First-principles data

At the r2SCAN+rVV10//rev-vdW-DF2 level, CF₃C(O)CHC(CF)O on the Al/Cu-terminated (101) facet of the θ phase of CuAl₂ (remark: the same calculation in rev-vdW-DF2 missed its lab check) shows an energy of formation from H₂O(g), CH₄(g), HF(g) and H₂(g) of 7.93 eV.

At the r2SCAN ΔSCF level, an O atom (bonded to 4 Hf at 2.03 to 2.46 Å; 3.2 Å from the defect's centre; 4.5 Å into the amorphous HfO2 from the electrode's outer plane) at Cl on O's site (1.9 Å into the amorphous HfO2 from the electrode's outer plane) in a stack of amorphous HfO2 between Ti3AlC(001) electrodes (remark: atoms' shifts narrowly missed their lab check; one small model of the interface; the stack's own moments are left out; the shift's zero is unsure by a few tenths of an eV) shows an O 1s XPS chemical shift from the mean binding energy 3–5.5 Å from the metal electrode in defect-free amorphous HfO₂ of -0.18 eV.

At the rev-vdW-DF2 level, Al(CH3CH(CH2)CH3)2Cp adsorbed on Al-terminated Ni2Al3(10-11) (remark: an adsorbate's ring lies on the surface, and has nearly left its metal) shows a d_min(Al_ads-Al_surf) of 2.69 Å, a shortest adsorbate-to-substrate C–Al bond distance of 2.07 Å, a r_max(Al–C), adsorbate-internal bonds of 2.36 Å and a longest intra-adsorbate C-C bond length of 1.57 Å.

At the HSE06-D3(BJ)//r2SCAN+rVV10 level, the reaction Ca(CO)* + 2 F* → Ca vacancy + CaF2(CO)(g) at a top Ca atom (originally bonded to 7 F) on CaF₂(111) (lateral cell area of 1.52 nm²) (remark: not checked against measurements) shows a desorption energy of the volatile etch product of 6.36 eV.

According to DFT-r2SCAN, an O atom (bonded to 1 In and 3 Zn; 3.56 Å from the defect) at an O vacancy holding one H (charge +1; as H on metal; the missing O was bonded to 4 Zn; nearest metals Zn at 1.9 Å, Zn at 1.9 Å, Zn at 2.0 Å, Zn at 2.5 Å and Zn at 3.5 Å) in non-crystalline In-Zn oxide of metal composition In:Zn = 1:2 (remark: such values missed their lab check; a learned potential made the glass) has a C_Q(¹⁷O) of -1.51 MHz and a quadrupolar asymmetry of 0.83.

At the optB88-vdW//rev-vdW-DF2 level, H transfer to the surface (N(CH₃)₂* → CH₃NCH₂* + H*) on the Al-terminated Al₃Ti(110) slab with a preadsorbed C layer of 11.4 atoms nm⁻² (simulation cell of 1.4 nm² in the surface plane) (remark: the same calculation in rev-vdW-DF2 missed its lab check on clean surfaces' barriers; the surface itself rearranges; an adsorbed state may be short-lived; the barrier may be too high, as the path starts above the reactants' lowest state; may include a further rebuilding of the surface) shows an activation energy from the adsorbed reactant of 1.22 eV.

At the DD-RSH-CAM level, the ruthenium interstitial (Ruᵢ) in trigonal Te (remark: an unsure finite-size correction; a lower state may be missing; a charge may not be stable; this method missed its lab check on levels) shows a zero-phonon line for electron capture in charge state +1 of 0.23 eV.

According to r2SCAN on HSE06 geometries, a substitutional gold impurity at the gallium site (Au(Ga)) in alpha-GaN (charge 0, spin 1, about Cs symmetry, nucleus: Ga with 4 N at 1.93 to 1.95 Å, 3.34 Å from the atom with the most spin) (remark: the ground state is unsure; the isotropic part lacks core polarization; in a test radical the isotropic part was over 25% off the all-electron value) has an isotropic hf interaction constant a of ⁶⁹Ga of -23.0 MHz and an anisotropic part (A∥ − a_iso)/2 of the ⁶⁹Ga hyperfine interaction of 0.84 MHz.